First-principles data

* ZnO in the flat-layer P6_3/mmc-type hexagonal structure (planarity imposed), 16.7% of cation sites occupied by Mg, clamped to the wurtzite phase's (0001) plane at -2% biaxial strain, one quasi-random Zn40Mg8O48 cell: HSE06 on r2SCAN+rVV10 geometries (remark: not checked against measurements) ΔE vs. wurtzite film 363.0 meV per formula unit